Computed values

Q: What does r2SCAN give for vacancy-trapped bromine in palladium (Pd) (space group Fm-3m, No. 225) (exposed to HBr and H2 at 1 bar each, equilibrium vacancy population, compound formation suppressed) (remark: not checked against measurements; run without spin, though r2SCAN would give the crystal moments)?
A: The log10 of the solubility in Br atoms per host atom (100 °C) is -27.1, the log10 of the solubility in Br atoms per host atom (400 °C) is -16.7 and the log10 of the solubility in Br atoms per host atom (800 °C) is -11.7.

Task: estimate the r2SCAN result for the point defect Br_i in cobalt monosilicide (CoSi) (space group P2_13, No. 198) (HBr/H2 atmosphere at 1 bar per gas, in the absence of compound formation) (remark: not checked against measurements; the small cell strains the interstitial, raising its energy).
Answer: log10 of the solubility in Br atoms per host atom (100 °C) -163.2, log10 of the solubility in Br atoms per host atom (400 °C) -92.8 and log10 of the solubility in Br atoms per host atom (800 °C) -60.1